ordered PbZr<sub>0.5</sub>Ti<sub>0.5</sub>O<sub>3</sub>(110) surface (I4mm, tetragonal) | r2SCAN | adsorption energy of H2O on a metal or metalloid ion -1.05 eV | adsorption energy of CO on a metal or metalloid ion -0.48 eV | adsorption energy of CO on a metal or metalloid ion less that of H2O 0.57 eV
AlVO<sub>4</sub> (aluminum vanadate) (P3<sub>1</sub>21, trigonal), (01-12) surface, on: cation | r2SCAN+U (remark: with the H2O split) | adsorption energy of H2O on a metal or metalloid ion -2.61 eV | adsorption energy of H2O on a metal or metalloid ion less that of NH3 0.04 eV
ilmenite-type manganese metastannate(0001) surface (R-3, rhombohedral), on: cation | r2SCAN+U | adsorption energy of H2O on a metal or metalloid ion -0.83 eV | adsorption energy of NH3 on a metal or metalloid ion -0.87 eV | adsorption energy of H2O on a metal or metalloid ion less that of NH3 0.04 eV
Ga<sub>12</sub>O<sub>17</sub>(100) surface (C2/m, monoclinic), on: cation | r2SCAN | adsorption energy of H2O on a metal or metalloid ion -0.88 eV | adsorption energy of NH3 on a metal or metalloid ion -1.30 eV | adsorption energy of H2O on a metal or metalloid ion less that of NH3 0.42 eV
As<sub>2</sub>MnO<sub>6</sub>(0001) surface (P-31m, trigonal), on: cation | r2SCAN+U | adsorption energy of H2O on a metal or metalloid ion -1.22 eV | adsorption energy of NH3 on a metal or metalloid ion -1.39 eV | adsorption energy of H2O on a metal or metalloid ion less that of NH3 0.17 eV
HgMnTeO6 (P-31c), (0001) surface | r2SCAN+U | adsorption energy of H2O on a metal or metalloid ion -1.11 eV | adsorption energy of NH3 on a metal or metalloid ion -1.63 eV | adsorption energy of H2O on a metal or metalloid ion less that of NH3 0.52 eV
MgCoGaO4 (Imma), (001) surface | r2SCAN | adsorption energy of H2O on a metal or metalloid ion -1.37 eV | adsorption energy of CO on a metal or metalloid ion -1.39 eV | adsorption energy of CO on a metal or metalloid ion less that of H2O -0.02 eV
LaP<sub>5</sub>O<sub>14</sub> (lanthanum pentaphosphate) (P2<sub>1</sub>/c, monoclinic), (011) surface, on: cation | r2SCAN | adsorption energy of H2O on a metal or metalloid ion -1.46 eV | adsorption energy of NH3 on a metal or metalloid ion -1.47 eV | adsorption energy of H2O on a metal or metalloid ion less that of NH3 0.01 eV
Dy<sub>2</sub>Ga<sub>2</sub>O<sub>7</sub>Zn(010) surface (Pnnm, orthorhombic), on: cation | r2SCAN (remark: with the H2O split) | adsorption energy of H2O on a metal or metalloid ion -0.87 eV | adsorption energy of H2O on a metal or metalloid ion less that of NH3 -0.09 eV